Relaxed structures from a DFT study of the etch step (*CH2)Si(CH3)3 + HF(g) + NH3(g) → *CH3 + NH3(g) + SiF(CH3)3(g) (HF breaking the last Si-C back bond, with NH3 as the proton's relay) on α-cristobalite SiO2(101) with 4.9 single silanols per nm²

They can include metastable forms, forms that only their symmetry keeps from distorting, and reference structures, such as a clean host or a free molecule. Many lattices were held, and may come from another functional. Learned potentials proposed many of the starting structures, and made any amorphous part.

A slab (1 C, 18 H, 63 O and 32 Si atoms), relaxed in r2SCAN+rVV10 with the first 40 atoms held:
114
Lattice="12.8567 0 0 -2.0524 12.6918 0 0 0 27.5" pbc="T T F"
H 7.08 2.814 6
H 3.353 5.987 6
H -0.375 9.16 6
H 8.755 12.333 6
H 1.73 0.184 6.474
H 10.859 3.357 6.474
H 7.132 6.53 6.474
H 3.405 9.703 6.474
O 5.86 1.102 7.332
O 2.133 4.275 7.332
O 11.262 7.448 7.332
O 7.535 10.621 7.332
Si 6.589 2.542 7.355
Si 2.862 5.715 7.355
Si -0.866 8.888 7.355
Si 8.264 12.061 7.355
Si 2.254 0.295 7.843
O 9.267 0.518 7.773
Si 11.383 3.467 7.843
O 5.539 3.691 7.773
Si 7.656 6.64 7.843
O 1.812 6.864 7.773
Si 3.929 9.813 7.843
O 10.941 10.037 7.773
O 0 2.816 7.898
O 9.129 5.989 7.898
O 5.402 9.162 7.898
O 1.675 12.335 7.898
Si 5.232 0.017 8.345
O 2.383 1.84 8.29
Si 1.505 3.19 8.345
O 11.512 5.013 8.29
Si 10.634 6.363 8.345
O 7.785 8.186 8.29
Si 6.907 9.536 8.345
O 4.058 11.358 8.29
O 7.806 2.577 8.414
O 4.078 5.75 8.414
O 0.351 8.923 8.414
O 9.481 12.096 8.414
Si 9.107 1.721 8.848
Si 5.38 4.892 8.849
O 10.41 2.676 8.865
O 6.68 5.849 8.866
Si 1.65 8.066 8.858
O 2.955 9.02 8.867
Si 10.775 11.239 8.85
O -0.772 12.188 8.869
O 5.261 0.63 9.839
O 1.545 3.816 9.832
O 10.674 7.015 9.818
O 6.909 10.171 9.83
O 8.916 1.147 10.343
O 5.2 4.293 10.34
O 10.523 10.681 10.344
O 1.454 7.505 10.363
O 0.121 2.103 11.227
O 9.216 5.335 11.201
Si 4.623 0.379 11.296
Si 0.883 3.533 11.27
Si 10.003 6.75 11.254
O 5.469 8.536 11.292
Si 6.264 9.948 11.292
O 1.768 11.663 11.295
O 3.591 1.592 11.613
O -0.15 4.723 11.618
O 8.981 7.946 11.602
O 5.274 11.166 11.657
Si 9.419 1.366 11.865
Si 5.702 4.526 11.862
Si 1.933 7.678 11.904
Si 11.057 10.829 11.864
O -0.331 10.181 11.971
O 10.883 0.716 12.081
O 7.171 3.908 12.116
O 3.409 7.064 12.112
O 9.577 2.934 12.229
O 5.808 6.092 12.212
Si 8.718 4.296 12.347
O 2.024 9.23 12.345
O -1.65 12.384 12.305
O 5.768 0.417 12.432
Si 12.424 1.076 12.359
O 2.037 3.532 12.41
O 11.165 6.742 12.38
Si 4.95 7.454 12.388
O 7.453 9.95 12.392
Si 1.177 10.602 12.376
Si 3.402 2.732 12.742
Si -0.382 5.865 12.746
O 8.367 0.638 12.839
O 4.656 3.746 12.829
O 0.896 6.848 12.835
Si 8.752 9.064 12.754
O 10.038 10.044 12.846
Si 5.068 12.283 12.833
O -0.258 1.789 13.821
O 8.939 4.99 13.808
O 5.122 8.037 13.889
O 1.281 11.219 13.874
H 1.101 12.157 13.999
H 9.849 4.965 14.141
H 0.597 1.672 14.249
O 3.168 1.991 14.185
O -0.75 5.144 14.163
H 6.026 8.164 14.207
O 8.405 8.338 14.169
H -0.433 4.24 14.282
H 8.716 7.432 14.288
H 4.028 10.858 14.528
C 4.891 11.527 14.492
H 5.783 10.948 14.746
H 3.821 2.153 14.871
H 4.765 12.298 15.257

A slab (4 C, 1 F, 30 H, 1 N, 63 O and 33 Si atoms), relaxed in r2SCAN+rVV10 with the first 40 atoms held:
132
Lattice="12.8567 0 0 -2.0524 12.6918 0 0 0 27.5" pbc="T T F"
H 7.08 2.814 6
H 3.353 5.987 6
H -0.375 9.16 6
H 8.755 12.333 6
H 1.73 0.184 6.474
H 10.859 3.357 6.474
H 7.132 6.53 6.474
H 3.405 9.703 6.474
O 5.86 1.102 7.332
O 2.133 4.275 7.332
O 11.262 7.448 7.332
O 7.535 10.621 7.332
Si 6.589 2.542 7.355
Si 2.862 5.715 7.355
Si -0.866 8.888 7.355
Si 8.264 12.061 7.355
Si 2.254 0.295 7.843
O 9.267 0.518 7.773
Si 11.383 3.467 7.843
O 5.539 3.691 7.773
Si 7.656 6.64 7.843
O 1.812 6.864 7.773
Si 3.929 9.813 7.843
O 10.941 10.037 7.773
O 0 2.816 7.898
O 9.129 5.989 7.898
O 5.402 9.162 7.898
O 1.675 12.335 7.898
Si 5.232 0.017 8.345
O 2.383 1.84 8.29
Si 1.505 3.19 8.345
O 11.512 5.013 8.29
Si 10.634 6.363 8.345
O 7.785 8.186 8.29
Si 6.907 9.536 8.345
O 4.058 11.358 8.29
O 7.806 2.577 8.414
O 4.078 5.75 8.414
O 0.351 8.923 8.414
O 9.481 12.096 8.414
Si 9.109 1.72 8.847
Si 5.378 4.891 8.847
O 10.406 2.681 8.865
O 6.68 5.848 8.867
Si 1.65 8.066 8.859
O 2.956 9.019 8.864
Si 10.778 11.239 8.852
O -0.773 12.192 8.866
O 5.229 0.634 9.843
O 1.52 3.874 9.798
O 10.664 7.01 9.822
O 6.933 10.16 9.831
O 8.947 1.134 10.344
O 5.204 4.282 10.34
O 10.552 10.675 10.346
O 1.455 7.505 10.362
O 0.118 2.196 11.234
Si 0.858 3.636 11.24
Si 4.625 0.446 11.332
O 9.115 5.446 11.253
Si 9.971 6.822 11.258
O 5.413 8.622 11.33
Si 6.265 9.998 11.286
O 1.779 11.735 11.411
O -0.192 4.818 11.573
O 8.994 8.063 11.569
O 5.341 11.285 11.581
O 3.627 1.683 11.66
Si 9.442 1.43 11.856
Si 5.672 4.564 11.86
Si 1.917 7.722 11.905
Si 11.083 10.889 11.864
O -0.32 10.229 12.028
O 9.563 3.015 12.135
O 5.791 6.141 12.145
O 3.387 7.091 12.139
O 10.901 0.815 12.151
O 7.13 3.941 12.201
O -1.64 12.457 12.23
O 2.047 3.72 12.329
O 2.035 9.275 12.307
O 5.823 0.493 12.423
Si 12.464 1.154 12.376
Si 8.688 4.348 12.362
O 11.114 6.795 12.404
Si 4.927 7.49 12.39
O 7.427 9.995 12.415
Si 1.185 10.648 12.469
Si -0.413 5.929 12.734
Si 8.762 9.151 12.746
Si 3.319 2.826 12.77
O 0.858 6.918 12.838
O 10.03 10.145 12.85
Si 5.11 12.328 12.811
O 8.359 0.765 12.86
O 4.639 3.802 12.867
O -0.137 1.839 13.833
O 8.942 4.915 13.87
O 5.143 8.005 13.913
O 1.19 11.18 13.977
H 0.784 1.824 14.146
H 9.874 4.94 14.144
O -0.78 5.183 14.14
O 2.902 2.225 14.202
H 5.818 2.949 14.209
H 6.057 8.097 14.213
O 8.421 8.415 14.159
H 4.927 10.4 14.201
H -0.373 4.323 14.304
H 7.103 1.922 14.366
H 8.957 7.659 14.419
C 4.982 11.475 14.425
H 8.319 11.513 14.414
H 1.72 11.915 14.353
H 3.467 1.507 14.626
N 6.251 2.25 14.823
H 4.009 11.72 14.868
H 10.114 0.461 14.992
H 5.508 1.415 14.978
F 4.484 0.536 15.138
C 7.98 12.099 15.27
H 6.495 2.677 15.711
Si 6.249 11.654 15.82
H 6.797 9.262 16.117
H 8.684 11.919 16.09
H 8.065 1.3 16.684
C 6.295 10.02 16.727
C 7.728 0.308 17.006
H 5.291 9.655 16.963
H 6.641 0.321 17.132
H 6.857 10.104 17.662
H 8.173 0.144 17.993

A slab (4 C, 1 F, 30 H, 1 N, 63 O and 33 Si atoms), relaxed in r2SCAN+rVV10 with the first 40 atoms held:
132
Lattice="12.8567 0 0 -2.0524 12.6918 0 0 0 27.5" pbc="T T F"
H 7.08 2.814 6
H 3.353 5.987 6
H -0.375 9.16 6
H 8.755 12.333 6
H 1.73 0.184 6.474
H 10.859 3.357 6.474
H 7.132 6.53 6.474
H 3.405 9.703 6.474
O 5.86 1.102 7.332
O 2.133 4.275 7.332
O 11.262 7.448 7.332
O 7.535 10.621 7.332
Si 6.589 2.542 7.355
Si 2.862 5.715 7.355
Si -0.866 8.888 7.355
Si 8.264 12.061 7.355
Si 2.254 0.295 7.843
O 9.267 0.518 7.773
Si 11.383 3.467 7.843
O 5.539 3.691 7.773
Si 7.656 6.64 7.843
O 1.812 6.864 7.773
Si 3.929 9.813 7.843
O 10.941 10.037 7.773
O 0 2.816 7.898
O 9.129 5.989 7.898
O 5.402 9.162 7.898
O 1.675 12.335 7.898
Si 5.232 0.017 8.345
O 2.383 1.84 8.29
Si 1.505 3.19 8.345
O 11.512 5.013 8.29
Si 10.634 6.363 8.345
O 7.785 8.186 8.29
Si 6.907 9.536 8.345
O 4.058 11.358 8.29
O 7.806 2.577 8.414
O 4.078 5.75 8.414
O 0.351 8.923 8.414
O 9.481 12.096 8.414
Si 9.108 1.719 8.848
Si 10.777 11.239 8.849
O 10.407 2.679 8.865
Si 5.379 4.892 8.85
O 6.681 5.848 8.866
Si 1.648 8.066 8.857
O 2.955 9.017 8.866
O -0.772 12.189 8.867
O 5.262 0.635 9.834
O 1.534 3.837 9.82
O 10.681 7.012 9.818
O 6.908 10.158 9.839
O 8.936 1.136 10.344
O 5.205 4.3 10.347
O 10.529 10.675 10.34
O 1.431 7.506 10.357
O 0.125 2.132 11.233
O 9.179 5.369 11.206
Si 9.996 6.771 11.248
Si 4.633 0.414 11.302
Si 0.885 3.564 11.265
O 5.462 8.55 11.327
Si 6.273 9.954 11.31
O 1.79 11.691 11.327
O 3.61 1.631 11.607
O -0.159 4.751 11.608
O 8.988 7.983 11.573
O 5.309 11.191 11.679
Si 9.434 1.376 11.864
Si 5.671 4.534 11.877
Si 1.917 7.687 11.895
Si 11.077 10.846 11.853
O -0.312 10.2 11.961
O 10.899 0.754 12.124
O 3.389 7.052 12.076
O 9.561 2.954 12.202
O 7.152 3.927 12.165
O 5.785 6.099 12.233
Si 8.712 4.316 12.342
O 2.035 9.238 12.327
O -1.636 12.404 12.272
O 5.803 0.463 12.417
Si 12.454 1.101 12.375
O 2.05 3.595 12.384
O 11.14 6.747 12.39
Si 4.915 7.457 12.395
O 7.459 9.947 12.417
Si 1.194 10.616 12.39
Si -0.394 5.882 12.744
Si 8.78 9.079 12.749
Si 3.368 2.734 12.775
O 0.876 6.873 12.837
O 10.054 10.071 12.839
O 8.368 0.676 12.852
O 4.658 3.73 12.854
Si 5.073 12.296 12.86
O -0.178 1.791 13.836
O 8.956 4.962 13.826
O 5.014 8.026 13.908
O 1.296 11.189 13.9
H 6.756 2.788 13.953
H 9.885 4.969 14.114
H 1.133 12.123 14.072
H 0.723 1.744 14.19
O 3.025 2.017 14.177
O -0.778 5.161 14.158
O 8.486 8.327 14.16
H -0.372 4.305 14.34
H 8.827 7.433 14.273
H 5.887 8.185 14.286
H 4.502 10.525 14.347
H 8.157 11.711 14.429
C 4.828 11.561 14.518
H 3.756 1.797 14.824
H 7.749 1.875 14.87
N 6.938 2.486 14.909
H 3.95 12.063 14.947
H 9.877 0.561 15.203
H 5.856 1.885 15.376
H 7.193 3.313 15.441
C 7.813 12.17 15.36
F 4.927 1.394 15.713
H 6.96 9.177 15.792
Si 6.136 11.521 15.89
H 8.554 11.947 16.135
C 6.34 9.758 16.482
H 5.376 9.256 16.602
H 7.454 0.916 17.088
C 5.515 12.548 17.329
H 6.852 9.739 17.45
H 4.535 12.197 17.666
H 6.209 12.474 18.172

A slab (4 C, 1 F, 30 H, 1 N, 63 O and 33 Si atoms), relaxed in r2SCAN+rVV10 with the first 40 atoms held:
132
Lattice="12.8567 0 0 -2.0524 12.6918 0 0 0 27.5" pbc="T T F"
H 7.08 2.814 6
H 3.353 5.987 6
H -0.375 9.16 6
H 8.755 12.333 6
H 1.73 0.184 6.474
H 10.859 3.357 6.474
H 7.132 6.53 6.474
H 3.405 9.703 6.474
O 5.86 1.102 7.332
O 2.133 4.275 7.332
O 11.262 7.448 7.332
O 7.535 10.621 7.332
Si 6.589 2.542 7.355
Si 2.862 5.715 7.355
Si -0.866 8.888 7.355
Si 8.264 12.061 7.355
Si 2.254 0.295 7.843
O 9.267 0.518 7.773
Si 11.383 3.467 7.843
O 5.539 3.691 7.773
Si 7.656 6.64 7.843
O 1.812 6.864 7.773
Si 3.929 9.813 7.843
O 10.941 10.037 7.773
O 0 2.816 7.898
O 9.129 5.989 7.898
O 5.402 9.162 7.898
O 1.675 12.335 7.898
Si 5.232 0.017 8.345
O 2.383 1.84 8.29
Si 1.505 3.19 8.345
O 11.512 5.013 8.29
Si 10.634 6.363 8.345
O 7.785 8.186 8.29
Si 6.907 9.536 8.345
O 4.058 11.358 8.29
O 7.806 2.577 8.414
O 4.078 5.75 8.414
O 0.351 8.923 8.414
O 9.481 12.096 8.414
Si 5.372 4.891 8.843
Si 9.108 1.722 8.854
O 10.408 2.679 8.865
O 6.681 5.841 8.869
Si 1.651 8.066 8.854
O 2.956 9.019 8.864
Si 10.779 11.238 8.851
O -0.773 12.191 8.866
O 5.251 0.634 9.841
O 1.513 3.872 9.8
O 10.684 6.984 9.833
O 6.959 10.139 9.841
O 5.13 4.289 10.326
O 1.455 7.496 10.35
O 10.559 10.67 10.346
O 8.939 1.177 10.367
O 0.168 2.159 11.245
Si 4.659 0.407 11.329
Si 0.889 3.61 11.257
O 9.174 5.378 11.274
Si 10.033 6.753 11.282
O 5.48 8.531 11.309
Si 6.312 9.919 11.299
O 1.82 11.692 11.369
O -0.168 4.771 11.628
O 9.024 7.975 11.597
O 5.376 11.188 11.621
O 3.653 1.624 11.683
Si 5.673 4.499 11.827
Si 9.448 1.411 11.887
Si 1.951 7.701 11.881
Si -1.735 10.868 11.853
O 7.133 3.825 12
O -0.28 10.204 11.99
O 10.919 0.793 12.114
O 3.418 7.041 12.07
O 5.828 6.064 12.188
O -1.622 12.428 12.248
O 9.545 2.973 12.297
O 2.104 3.688 12.314
O 2.093 9.253 12.286
O 5.859 0.423 12.419
Si 12.478 1.127 12.377
Si 8.64 4.306 12.359
O 11.166 6.728 12.429
Si 4.951 7.418 12.367
O 7.473 9.881 12.434
Si 1.227 10.617 12.437
Si 3.347 2.778 12.782
Si -0.338 5.895 12.792
O 0.9 6.928 12.829
Si 8.841 9.084 12.753
O 10.086 10.102 12.848
Si 5.136 12.255 12.826
O 8.393 0.678 12.874
O 4.684 3.734 12.872
O -0.181 1.805 13.842
O 8.697 4.891 13.873
O 5.106 7.961 13.891
O 1.214 11.162 13.94
H 8.761 5.842 14.019
H 0.733 1.873 14.166
O 2.92 2.192 14.215
H 5.845 2.894 14.199
H 5.999 8.03 14.246
O 8.648 8.286 14.173
H 4.891 10.347 14.231
H 12.114 4.292 14.291
O -0.474 5.216 14.251
H 8.318 11.439 14.341
H 1.752 11.884 14.331
H 7.132 1.867 14.366
C 4.996 11.419 14.449
H 3.475 1.473 14.641
N 6.282 2.203 14.82
H 9.183 8.581 14.916
H 4.041 11.709 14.907
H 10.184 0.36 15
H 5.533 1.367 14.987
F 4.521 0.491 15.14
C 8.022 11.99 15.236
H 6.528 2.645 15.701
Si 6.293 11.57 15.814
H 8.745 11.76 16.027
H 6.773 9.149 16.069
H 8.093 1.213 16.66
C 6.338 9.925 16.708
C 7.816 0.218 17.022
H 5.338 9.592 16.998
H 6.739 0.2 17.217
H 6.951 9.984 17.613
H 8.332 0.089 17.978
